Computed values

Calculations on Li4SnS4 (I-42m) with WC (remark: without LO-TO splitting) yield a top zone-centre optical mode of 391 1/cm.